DFT results

* MgZn5S3Te3 [P3m1], iodine incorporated on the sulfur sublattice (I(S)) (next to 4 Zn), on 1 of 9 sublattice sites: DFT (r2SCAN) ΔE_sub 1.75 eV
* BaTaRhO6 [P312]: hybrid DFT (HSE06) computed largest eigenvalue gap in the neighborhood of the Fermi level 1.472 eV, computed highest occupied to lowest unoccupied eigenvalue gap 0.965 eV, highest spin magnetic moment among all atomic sites 1.113 μ_B
* Sr2CaAl9 [R-3m], neutral missing aluminum atom (v(Al)) (site 3 of 3), 48-atom supercell, referenced to the pure elements: MS-B86bl (remark: doubtful: it includes the strain energy of another functional's geometry) formation enthalpy 0.88 eV
* MgZn2S2Se [Imm2], (100) surface, slab thickness = 9.7 Å: DFT (r2SCAN) ionization potential (IP) 6.16 eV
* ZrWCoSi2 [I-4m2], molybdenum incorporated on the tungsten sublattice (Mo(W)), on 1 of 5 sublattice sites: DFT (PBEsol) electronic density of states near the Fermi level (within about 0.4 eV) 0.883 states/eV per atom, spin polarisation of the electronic states near the Fermi level -17.99 %, net magnetic moment of the simulation cell (spin only) 5.573 μ_B, highest spin magnetic moment among all atomic sites 0.862 μ_B
* MnPd6Bi [P4/mmm], platinum incorporated on the palladium sublattice (Pt(Pd)) (next to 2 Bi, 2 Mn and 8 Pd), on 1 of 24 sublattice sites: DFT (PBEsol) ΔE_sub 0.03 eV
* Ga2AlPAs2 [Cm], antimony incorporated on the arsenic sublattice (Sb(As)), on 1 of 10 sublattice sites: DFT (PBEsol) (remark: doubtful: it relaxed to a cell whose proportions differ from the given one's by over 8%) ΔE_sub 0.68 eV
* InGa2Al3Sb2P4 [P1]: DFT (LDA) (remark: doubtful: it includes the strain energy of another functional's geometry) mixing enthalpy with respect to R3 InGa2Al3Sb6 and R3 InGa2Al3P6 32.74 meV atom⁻¹
* B4CO4 [I-4], (110) surface, slab thickness = 4.0 Å: DFT (r2SCAN) electron affinity 3.58 eV
* EuZn2Sn2 [P4/nmm], (100) surface, 9.1 Å film: DFT (PBEsol) surface energy σ 0.69 J/m^2
* Hf9BiSi5 [C2/m], widely separated impurity pair: DFT (r2SCAN) closest separation of the Bi atom pair 4.538 Å
* Hf4Ru5Sn [P4/mmm]: HISS computed VBM–CBM gap 0.00 eV
* Cd2Hg3Te5 [Imm2], (100) surface, 6.9 Å film: DFT (r2SCAN) surface energy σ 0.21 J/m^2
* Pd3B [Pnma], gold incorporated on the palladium sublattice (Au(Pd)) (14-fold site), on 1 of 24 sublattice sites: DFT (r2SCAN) a 5.488 Å, b 7.652 Å, cell parameter along the c axis 4.874 Å, average bond length at the dopant site (2 nearest neighbors) 2.269 Å, ΔV_atom/V_atom 0.642 %
* Ba2GeO2Te2 [P2_1/m], (010) surface, slab thickness = 6.4 Å: DFT (PBEsol) electron affinity 3.08 eV
* CuInSeS [P1]: vdW-DF2 formation energy per atom -0.51 eV atom⁻¹
* Mo3Al8 [C2/m], vanadium incorporated on the molybdenum sublattice (11-fold site), on 1 of 9 sublattice sites: DFT (r2SCAN) ΔE_sub 0.63 eV
* ordered Ge0.3125Si0.6875 [P3m1], neutral missing silicon atom (v(Si)) (site 7 of 11), Si-rich limit, 64-atom supercell: revTPSS (remark: doubtful: it includes the strain energy of another functional's geometry) formation enthalpy 2.46 eV
* ScGaAl2O6 [P-3m1], (10-10) surface, slab thickness = 10.9 Å: hybrid DFT (HSE06) electron affinity 3.03 eV
* Na3LaCl6 [R-3]: SevenNet-0+D3(BJ) (machine-learned potential) elastic stiffness c44 10.73 GPa, Poisson's ratio (Voigt–Reuss–Hill average) 0.315, polycrystalline longitudinal sound velocity 3.580 km/s, vt (polycrystal) 1.860 km/s, elastic Debye temperature θD 204.8 K
* Ta3Mo2 [I4/mmm], (110) surface, slab thickness = 9.1 Å: hybrid DFT (HSE06) electronic density of states near the Fermi level (within about 0.2 eV) 0.614 states/eV per atom
* Y3C2 [R-3m], (11-20) surface, slab thickness = 5.4 Å: AM05 vacuum work function 2.16 eV
* Fe3Al5 [P4/mmm], (110) surface, slab thickness = 10.4 Å: DFT (r2SCAN) (remark: doubtful) surface energy σ 1.69 J/m^2
* Mo2Ru3Ni [P-6m2], W substituting for Mo, 12.5% W: DFT (PBEsol) (remark: doubtful) net magnetic moment of the simulation cell (spin only) 1.292 μ_B